Relaxed structures from a DFT study of the reaction C(CH3)3* → H* + CH2C(CH3)2(g) (β-hydride elimination; the group's β H atom goes to the Ge atom that bore the alkyl) at the two atoms of one dimer (Ge-C(CH3)3 and Ge-H) on otherwise H-covered Ge(001)-2×1

They can include metastable forms and reference structures, such as a clean host or a free molecule. Learned potentials proposed many of the starting structures, and made any amorphous part.

A slab (C4Ge112H56), relaxed in r2SCAN+rVV10 with the first 64 atoms held:
172
Lattice="16.001 0 0 0 16.001 0 0 0 27.5" pbc="T T F"
H 2 0.829 6
H 6 0.829 6
H 10.001 0.829 6
H 14.001 0.829 6
H 2 3.171 6
H 6 3.171 6
H 10.001 3.171 6
H 14.001 3.171 6
H 2 4.829 6
H 6 4.829 6
H 10.001 4.829 6
H 14.001 4.829 6
H 2 7.171 6
H 6 7.171 6
H 10.001 7.171 6
H 14.001 7.171 6
H 2 8.83 6
H 6 8.83 6
H 10.001 8.83 6
H 14.001 8.83 6
H 2 11.172 6
H 6 11.172 6
H 10.001 11.172 6
H 14.001 11.172 6
H 2 12.83 6
H 6 12.83 6
H 10.001 12.83 6
H 14.001 12.83 6
H 2 15.172 6
H 6 15.172 6
H 10.001 15.172 6
H 14.001 15.172 6
Ge 2 2 7
Ge 6 2 7
Ge 10.001 2 7
Ge 14.001 2 7
Ge 2 6 7
Ge 6 6 7
Ge 10.001 6 7
Ge 14.001 6 7
Ge 2 10.001 7
Ge 6 10.001 7
Ge 10.001 10.001 7
Ge 14.001 10.001 7
Ge 2 14.001 7
Ge 6 14.001 7
Ge 10.001 14.001 7
Ge 14.001 14.001 7
Ge 0 2 8.414
Ge 4 2 8.414
Ge 8.001 2 8.414
Ge 12.001 2 8.414
Ge 0 6 8.414
Ge 4 6 8.414
Ge 8.001 6 8.414
Ge 12.001 6 8.414
Ge 0 10.001 8.414
Ge 4 10.001 8.414
Ge 8.001 10.001 8.414
Ge 12.001 10.001 8.414
Ge 0 14.001 8.414
Ge 4 14.001 8.414
Ge 8.001 14.001 8.414
Ge 12.001 14.001 8.414
Ge 4.03 0 9.82
Ge 7.969 0 9.82
Ge 12.037 0 9.818
Ge 15.971 0 9.822
Ge 4.034 4.001 9.823
Ge 7.968 4.001 9.824
Ge 12.031 4 9.82
Ge 15.971 4 9.822
Ge 4.034 8.001 9.825
Ge 7.968 8.001 9.825
Ge 12.029 8.002 9.824
Ge 15.969 8 9.823
Ge 4.034 11.999 9.824
Ge 7.967 12 9.824
Ge 12.026 11.999 9.823
Ge 15.97 12.001 9.821
Ge 2.001 0 11.15
Ge 10.006 0 11.138
Ge 2.002 4.001 11.149
Ge 10.001 4.003 11.148
Ge 2.001 8.001 11.15
Ge 2.001 12.001 11.149
Ge 9.997 8.002 11.154
Ge 9.995 11.992 11.155
Ge 5.997 -0.001 11.315
Ge 14.003 0.001 11.318
Ge 6 4.007 11.325
Ge 14 3.997 11.314
Ge 6.001 8.002 11.328
Ge 13.999 8 11.319
Ge 6.001 11.993 11.328
Ge 13.999 12.005 11.313
Ge 2.001 2.001 12.513
Ge 10.006 1.997 12.501
Ge 2.003 6.001 12.514
Ge 10.004 6.001 12.514
Ge 1.998 10.001 12.513
Ge 9.985 9.995 12.531
Ge 2.001 14.001 12.512
Ge 10.007 14.003 12.5
Ge 5.997 1.999 12.775
Ge 14.001 2.001 12.781
Ge 6.007 6.006 12.796
Ge 13.998 5.994 12.775
Ge 6.007 9.996 12.803
Ge 13.997 10.008 12.771
Ge 5.999 14.001 12.777
Ge 14.002 14.002 12.778
Ge 8.119 1.99 14.049
Ge 8.123 14.007 14.049
Ge 0.118 2.001 14.071
Ge 3.883 2.001 14.073
Ge 11.882 2.001 14.069
Ge 0.111 5.994 14.061
Ge 3.881 6.005 14.082
Ge 8.132 6.017 14.082
Ge 11.888 5.999 14.07
Ge 0.107 10.007 14.062
Ge 3.877 9.998 14.08
Ge 8.117 9.978 14.122
Ge 11.886 10.006 14.064
Ge 0.117 14.002 14.069
Ge 3.883 14 14.073
Ge 11.885 14.004 14.066
Ge 0.752 0 15.331
Ge 3.247 0 15.332
Ge 8.752 -0.001 15.32
Ge 11.246 0.001 15.328
Ge 0.75 4.001 15.332
Ge 3.246 4.001 15.335
Ge 8.745 3.985 15.306
Ge 11.243 3.999 15.33
Ge 0.719 8.001 15.315
Ge 3.205 8.001 15.334
Ge 11.276 8.007 15.327
Ge 0.747 12.001 15.33
Ge 3.242 12.001 15.335
Ge 8.756 12.022 15.322
Ge 11.251 12.005 15.326
Ge 8.776 7.982 15.415
H 6.028 7.957 16.617
H 8.193 3.94 16.743
H 11.876 8.016 16.745
H 0.215 -0.001 16.774
H 3.782 0.001 16.775
H 8.209 -0.001 16.76
H 11.78 0 16.771
H 0.213 4.004 16.774
H 3.78 4.001 16.779
H 11.77 3.995 16.776
H 6.63 6.306 16.827
H 0.185 8 16.759
H 3.683 8.003 16.795
H 0.208 11.999 16.772
H 3.771 12.005 16.78
H 11.782 12.004 16.772
H 8.232 12.105 16.765
C 6.666 7.32 17.235
C 8.091 7.858 17.304
H 7.412 9.924 17.431
H 9.067 5.929 17.638
C 8.101 9.245 17.936
H 9.096 9.699 17.92
C 8.988 6.915 18.1
H 6.226 7.291 18.239
H 9.996 7.318 18.216
H 7.788 9.172 18.985
H 8.568 6.774 19.103
